Calculated properties

formula; space group; case; functional; result
LiSc₂TaO₆; R3; (0001)-plane biaxial strain: +2.25%, cell clamped out of plane; optPBE-vdW; calculated bandgap 4.0 eV
Lu₃ScSe₃O₄; Amm2; -; DFT-PBEsol; incompressibility 100 GPa
In₂Ga₃Al₂P₇; R3m; -; DFT-PBEsol; formation energy per atom -0.4 eV atom⁻¹
Sc2Te3; R-3; -; r²SCAN+D3(BJ); calculated bandgap 0.5 eV